DFT results

Formula, Space group, Theory, Result
CsAsSeS5, No. 31, r²SCAN+rVV10, computed Eg^dir 2.22 eV
Cu3Ta2O8 (copper tantalum oxide), No. 2, GGA-PBEsol, bulk elastic modulus 117 GPa